Calculated properties

crystal & space group & system & theory & theoretical energy gap [eV] \\
\hline
Sc4SbAsS2 & R-3m & 2 + 2 superlattice & optB88-vdW & 0.0 \\
Ba2Ag4Zn2SiGe & Pmm2 & 1 + 1 superlattice & PBEsol & 0.0 \\